Within HSE, AgSn2GeAs4 in I-42m is found to have a density of states within about 0.4 eV of the Fermi level of 0.293 states/eV per atom.
Within LDA, Nb-site Ti (Ti_Nb) (site 1 of 4) in Nb2W2CN3 in P3m1 (25% Ti-doped) is found to have a density of states within about 0.4 eV of the Fermi level of 0.246 states/eV per atom.
Hf-site Ti (Ti_Hf) in Hf-Zn compound Hf2Zn in I4/mmm (substitution level 1/18) was studied in HSE, where its density of states within about 0.4 eV of the Fermi level equals 0.508 states/eV per atom.
Within LDA, HfNb2C3 (hafnium niobium carbide) in P-3m1 is found to have a density of states within about 0.4 eV of the Fermi level of 0.312 states/eV per atom.
A neutral missing Ge atom (v_Ge) (next to 2 Co and 2 Ru) in La2Co3RuGe4 (lanthanum cobalt ruthenium germanide) in P-4m2 (30 atoms per supercell) was studied in GGA-PBEsol, where its density of states within about 0.4 eV of the Fermi level equals 0.768 states/eV per atom, its spin polarisation near the Fermi level equals 7.72 % and its largest spin moment on one atom equals 0.410 μB.
A neutral missing Zr atom (v_Zr) in PbRu2ZrO6 (lead ruthenium zirconium oxide) in R3 (40 atoms per supercell) was studied in LDA, where its density of states within about 0.4 eV of the Fermi level equals 0.702 states/eV per atom, its spin polarisation near the Fermi level equals -6.39 %, its net spin moment of the cell equals 3.763 μB and its largest spin moment on one atom equals 0.747 μB.
Within r²SCAN, Pd-site Rh (Rh_Pd) (next to 6 Cu and 8 Pd) in Pd-Cu-Ga compound Pd7Cu4Ga in P-3m1 (substitution level 1/21) (remark: doubtful: the average over energy may be far from the value at the Fermi level itself, and can even change the other way) is found to have a density of states within about 0.4 eV of the Fermi level of 0.676 states/eV per atom.
Within r²SCAN+D4, In-site Hg (Hg_In) (site 1 of 3) in In6GaSb7 (indium gallium antimonide) in C2/m (substitution level 1/18) is found to have a density of states within about 0.4 eV of the Fermi level of 0.540 states/eV per atom.
Within r²SCAN, In-site vanadium (site 2 of 2) in Ti-In compound Ti2In5 in P4/mbm (substitution level 1/20) is found to have a density of states within about 0.4 eV of the Fermi level of 0.635 states/eV per atom, a spin polarisation near the Fermi level of 1.03 %, a net spin moment of the cell of 2.874 μB and a largest spin moment on one atom of 2.430 μB.
Within LDA, Sn3Si3C4Ge2 in Cm is found to have a density of states within about 0.4 eV of the Fermi level of 0.142 states/eV per atom.
A neutral missing Pt atom (v_Pt) (site 2 of 3) in Co-Pt compound Co3Pt5 in Cmmm (32 atoms per supercell) was studied in r²SCAN+rVV10, where its density of states within about 0.4 eV of the Fermi level equals 0.819 states/eV per atom, its spin polarisation near the Fermi level equals -46.57 %, its net spin moment of the cell equals 33.1 μB and its largest spin moment on one atom equals 2.298 μB.
Within LDA, YIn3N4 (yttrium indium nitride) in Pm-3m is found to have a density of states within about 0.4 eV of the Fermi level of 0.248 states/eV per atom.
Ta substituting for V (site 1 of 3) in TiV3O8 in P1 (1 in 9) was studied in LDA, where its density of states within about 0.4 eV of the Fermi level equals 0.399 states/eV per atom, its spin polarisation near the Fermi level equals 85.73 %, its net spin moment of the cell equals 9 μB and its largest spin moment on one atom equals 1.215 μB.
HfTaNb4N6 (hafnium tantalum niobium nitride) in P-6m2 was studied in r²SCAN+rVV10, where its density of states within about 0.4 eV of the Fermi level equals 0.230 states/eV per atom.
Neutral antisite Fe on the Cr sublattice (Fe_Cr) in Fe2CrCSn in P4/mmm (30 atoms per supercell) was studied in r²SCAN, where its density of states within about 0.4 eV of the Fermi level equals 0.652 states/eV per atom, its spin polarisation near the Fermi level equals -23.99 %, its net spin moment of the cell equals 39.03 μB and its largest spin moment on one atom equals 2.355 μB.
alpha-iron disilicide was studied in HSEsol, where its density of states within about 0.4 eV of the Fermi level equals 0.265 states/eV per atom.
Within HSE, a neutral missing Sn atom (v_Sn) (site 3 of 3) in Sr-Pt-Ag-Sn compound Sr2Pt3AgSn4 in P-4m2 (30 atoms per supercell) is found to have a density of states within about 0.4 eV of the Fermi level of 0.380 states/eV per atom.
Ge-site Sb (Sb_Ge) in Cu9Al2Ge (copper aluminum germanide) in P4/mmm (substitution level 1/4) was studied in r²SCAN, where its density of states within about 0.4 eV of the Fermi level equals 0.290 states/eV per atom.
Within r²SCAN, neutral antisite Sb on the Ti sublattice (Sb_Ti) (next to 4 Sb and 8 Ti) in Ti5In2Sb (titanium indium antimonide) in I4/mmm (32 atoms per supercell) is found to have a density of states within about 0.4 eV of the Fermi level of 0.738 states/eV per atom.
Within r²SCAN, neutral antisite Ag on the Pd sublattice (Ag_Pd) in PdAgO3 (palladium silver oxide) in Cmmm (30 atoms per supercell) (remark: doubtful: the average over energy may be far from the value at the Fermi level itself, and can even change the other way) is found to have a density of states within about 0.4 eV of the Fermi level of 0.405 states/eV per atom.
Within BEEF-vdW, Sc3AlO in Pmmm is found to have a density of states within about 0.4 eV of the Fermi level of 0.629 states/eV per atom.
A neutral missing W atom (v_W) in Nb-W-Al compound Nb6WAl in Pm-3 (32 atoms per supercell) was studied in HSE, where its density of states within about 0.4 eV of the Fermi level equals 0.731 states/eV per atom.
Within optB88-vdW, O substituting for N in Ba2IrGaN in P4/mmm (25% O) (remark: doubtful: the cells may differ in a second way, such as a distortion that only some of them made, so their differences needn't come from the stated change) is found to have a density of states within about 0.4 eV of the Fermi level of 0.570 states/eV per atom.
the La-Y-Cu compound LaYCu2 in P4/mmm was studied in WC, where its density of states within about 0.4 eV of the Fermi level equals 0.876 states/eV per atom.
Bi-site Sn (Sn_Bi) in Ca2BiAs (calcium bismuth arsenide) in P4/mmm (substitution level 1/8) was studied in r²SCAN+SOC, where its density of states within about 0.4 eV of the Fermi level equals 0.444 states/eV per atom.
Within GGA-PBEsol, neutral antisite Al on the Mg sublattice (Al_Mg) in Mg-Ga-Al compound MgGa2Al2 in I4/mmm (45 atoms per supercell) (remark: doubtful) is found to have a density of states within about 0.4 eV of the Fermi level of 0.308 states/eV per atom.
Within r²SCAN+SOC, Mo15Si2Sb10 in C2/m (widely separated impurity pair) is found to have a density of states within about 0.4 eV of the Fermi level of 0.517 states/eV per atom.
Within HSE06+D3(BJ), Fe substituting for Ta in TaMoS4 in R3m (1 in 4) is found to have a density of states within about 0.4 eV of the Fermi level of 0.124 states/eV per atom.
Neutral antisite Ge on the Co sublattice (Ge_Co) (next to 11 Co and 1 Ge) in Co8Ge (cobalt germanide) in I4/mmm (27 atoms per supercell) was studied in r²SCAN, where its density of states within about 0.4 eV of the Fermi level equals 0.820 states/eV per atom, its spin polarisation near the Fermi level equals -61.20 %, its net spin moment of the cell equals 39.62 μB and its largest spin moment on one atom equals 1.871 μB.
Heusler MnCo2Ge was studied in TPSS, where its density of states within about 0.4 eV of the Fermi level equals 0.349 states/eV per atom, its spin polarisation near the Fermi level equals 85.20 % and its largest spin moment on one atom equals 3.053 μB. When it is measured, the ordered moment is 3.61 μB (for Mn, spin moment, neutron scattering).
Sb substituting for Se (site 2 of 3) in ZrMoSe3Te in P3m1 (1 in 12) was studied in LDA, where its density of states within about 0.4 eV of the Fermi level equals 0.558 states/eV per atom.
Within GGA-PBEsol, Fe7InN2 in Fm-3m is found to have a density of states within about 0.4 eV of the Fermi level of 1.170 states/eV per atom, a spin polarisation near the Fermi level of -23.11 % and a largest spin moment on one atom of 3.015 μB.